At the GGA-PBEsol level, the band of the skeletal bend at CH bonded to two C and Si (mixed with the skeletal bend at CH bonded to two C; the higher in wavenumber of 2 such; one mode per cell) at the reacting site after the step Si-H* + CoCp2 → Si-C5H5* + CoH(C5H5) on Si(100)-(2×1) with the dangling bond of each dimer atom saturated by H (A_cell = 1.2 nm²) (remark: not checked against measurements; the product may have lower forms; rough, from few k-points) shows a total in-plane IR intensity per cell (both components added) of 0.2 km/mol.
According to PBEsol ΔSCF on r2SCAN+rVV10 geometries, a Cl atom (bonded to Zr, and to 2 Co of the surface; one of 2 alike) of intact adsorbed ZrCl4 on bare Co(0001) (coverage 1.19 per nm²) (remark: not checked against measurements) has a ΔBE(Cl 2p3/2) vs. Cl bonded to Zr in ZrCl4(g) (adsorbate-free surface work function Φ added) of -1.96 eV.
At the harmonic transition-state theory on RPBE//rev-vdW-DF2 level, the reaction SiH3Cl* → SiH2Cl* + H* on Si-terminated IrSi(011) (axes b < a < c) precovered with 4.4 PF3 per nm² (lateral cell area: 1.57 nm²) shows a log10 of the reverse rate constant in s⁻¹ at 300 °C, per site at unit coverages of 8.7.
At the r2SCAN with HSE06 band edges level, the Au_i defect in alpha-Ga2O3 (R-3c, rhombohedral) (remark: a lower state may be missing; an unsure finite-size correction; a charge may not be stable; the guest may have taken a host atom's site; such peaks were too low in GaN) shows an E_em (radiative h⁺ capture, initial charge +2) of 1.35 eV.
At the RPBE//r2SCAN+rVV10 level, the reaction Cu* + pyridine(g) → Cu(py)* (py = pyridine) at a top Cu atom (originally bonded to 3 Br) on (110) surface of CuBr (A = 1.78 nm² per surface cell) (remark: not checked against measurements; the whole slab distorted, so it may not be the real surface) shows a reaction energy for uptake of the ligand of -0.31 eV.
According to r2SCAN-D4/SMD//B3LYP-D4, the aqueous oxidation of the Si-Si bond of SiH(SiH3)(OH)-SiH3 (a cluster model of silicon) by H2O2 with F⁻ (3 further explicit waters, etchant at 1 mol/L, its parts already together, multistep oxidation) (remark: this method missed its lab check) has a free energy of the pre-reaction complex with respect to the isolated reactants at 25 °C of 1.6 kJ/mol, a first transition-state free energy with respect to infinitely separated reactants (silicon–oxygen bond formation and hydrogen transfer, 25 °C) of 61.4 kJ/mol, a ΔG(separated reactants → intermediate adduct) at 25 °C of 38.9 kJ/mol, a G(TS2) − G(separated reactants) for Si–O bond making, Si–Si and O–O bond breaking and H transfer at 25 °C of 33.3 kJ/mol and a relative Gibbs energy of the post-reaction complex (25 °C, separated reactants as zero) of -502.2 kJ/mol.
According to r²SCAN, an O atom (neighbours Ga at 1.90 Å (which has 4 O), Zn at 2.06 Å (4 O), In at 2.10 Å (4 O), In at 2.29 Å (5 O); 2.2 Å from the defect) at an O vacancy (charge +2; the missing O was bonded to 2 In, 1 Ga and 1 Zn; nearest metals In at 2.1 Å, Zn at 2.3 Å, Ga at 2.5 Å, In at 2.7 Å and In at 3.4 Å) in amorphous multicomponent oxide with In, Ga and Zn cations in a mole ratio of 4:2:3 (remark: such values missed their lab check; a learned potential made the glass) has a ¹⁷O QCC (C_Q) of 1.97 MHz and an EFG asymmetry parameter η of 0.27.
At the HSE06 on r2SCAN geometries level, Co_i in amorphous AlN (q = +3, midgap Fermi level, mean over the most stable site in each supercell) (remark: not checked against measurements; a learned potential made the glass; charge or spin leaves the guest in some cells) shows a formation energy with μ_Co set to the energy of an isolated Co atom of -0.24 eV.
At the rev-vdW-DF2 level, HfCp2Cl adsorbed on Si-terminated HfSi(210) (axes b < c < a) shows a longest carbon-carbon bond length in the adsorbate of 1.44 Å and a d_Hf–Cl of the adsorbed species of 2.54 Å.
According to ωB97X-D3(BJ), the transition state of the gas-phase ligand exchange Co(acac)2 + BCl3 → Co(acac)Cl + BCl2OC(CH3)(CHC(CH3)(O)) (quartet path, step 1 of 2; acac: acetylacetonate) has a scissile Co–O bond distance of 1.96 Å, a Co–O Mayer BO (bond cleaved in the reaction) of 0.91, a scissile B–Cl bond distance of 1.75 Å, a B–Cl Mayer BO (bond cleaved in the reaction) of 1.26, a distance between the Co and Cl atoms that become bonded in the reaction of 3.12 Å and a cobalt-chlorine bond order from Mayer analysis for the bond that the reaction forms of 0.07.
According to PBEsol ΔSCF on r2SCAN+rVV10 geometries, an N atom (bonded to 2 C and Hf, and to Zn of the surface; one of 2 alike) of intact adsorbed Hf(NMe2)4 on hydroxylated wurtzite ZnO(0001), with 5.6 bridging OH per nm² (coverage 0.92 per nm²) (remark: not checked against measurements; the slab has an unscreened polarization field; a bond of the surface opens) has a shift of the nitrogen 1s binding energy from that of nitrogen bonded to 2 C and one Hf in tetrakis(dimethylamino)hafnium vapour of -1.68 eV.
At the HSE06 ΔSCF on r2SCAN+rVV10 geometries level, an F atom (bonded to N, and to Hf of the surface) of intact adsorbed NF3 on clean m-HfO2(001) (coverage = 0.95/nm2) (remark: its lab check passed, but had no case like this; the surface is metastable, as it has a lower form; at best metastable, as a reacted form is lower; less sure, as electrons probably drifted into a level that the hole pulls down) shows a F 1s BE (vs. E_vac of the adsorbate-free surface, one-point calibration to experiment) of 693.12 eV.
At the ωB97M(2) with measured sublimation enthalpies and rev-vdW-DF2's formation energy of the solid level, the reaction Co(tmeda)Cl2(g) + 3 SiH3CH3(g) → CoSi2(s) + tmeda(g) + SiCl2(g) + 3/2 C2H2(g) + 15/2 H2(g) (tmeda: tetramethylethylenediamine) (remark: the same calculation in ωB97M-V missed its lab check) shows an enthalpy change of the reaction at 298 K of 5.27 eV.
According to rev-vdW-DF2 on r2SCAN+rVV10 geometries, one H atom on unsupported pristine monolayer WS2 in the 1H phase (remark: barely checked against measurements) has a binding energy E_b at the lowest-energy site (with respect to the isolated atom, positive for binding) of 0.54 eV and an energy relative to ½ H2, at its deepest site of 1.88 eV.
At the RPBE on r2SCAN geometries level, La on Ti's site in amorphous Ru50Ti50 (mean over sites) (remark: not checked against measurements; a learned potential made the glass; only 1 site gave a value) shows an energy of substitution with La and Ti chemical potentials taken from the bulk elements of 2.08 eV.
At the r2SCAN ΔSCF on HSE06 geometries level, a C atom (bonded to 1 O at 1.46 Å and 3 Si at 1.82 to 1.93 Å; 2.6 Å from the defect's centre; 0.8 Å into the 4H-SiC from the interface) at N on C's site with added H (charge +2; 0.5 Å into the 4H-SiC from the interface) in a stack of SiO2 on a 4H-SiC(11-20) substrate (remark: atoms' shifts narrowly missed their lab check; one small model of the interface) shows a C 1s core-level shift (CLS) referenced to the average binding energy inside the 4H-SiC with the defect absent of 2.78 eV.